Computed values

Compound, Space group, System, Functional, Remark, Result
HfTi2In, P4/mmm, "Zn substituting for In, 1 in 8", HSE06, -, energy of substitution 0.40 eV
GeMgP2, I-42d, "vanadium replacing Mg, 1 in 8", HSE06, doubtful: it includes the strain energy of another functional's geometry, energy of substitution 0.78 eV
B2 CuPd, -, "Zr replacing Cu (Zr(Cu)), 1 in 16", MGGAC, "doubtful: the average over energy may be far from the value at the Fermi level itself, and can even change the other way", electronic DOS in a window of about ±0.4 eV centered on the Fermi energy 0.379 states/eV per atom
MnAgZn, P4/nmm, "neutral Mn-on-Zn antisite, 24-atom cell", HSE06, -, electronic DOS in a window of about ±0.4 eV centered on the Fermi energy 0.274 states/eV per atom; spin polarization around the Fermi energy -20.72 %; highest spin moment of any atom 4.194 μ_B